Calculated properties

Crystal, Symmetry, Case, Method, Remark, Result
BiSbSeTe2, -, "sheet, +4% biaxial strain in its plane", rVV10, doubtful, IP 5.64 eV
Hf3ZrO8, P-4m2, -0.5% biaxial strain in the (100) plane, PET-MAD-S 1.6 (machine-learned potential), -, average volume per atom 11.1 Å3/atom